Computed values

When rhombohedral LiAg3TiSeS3 [R3m, No. 160] is calculated with PBEsol+U, the one-third of the trace of the high-frequency dielectric tensor is 6.295 and the directionally averaged long-wavelength refractive index is 2.509.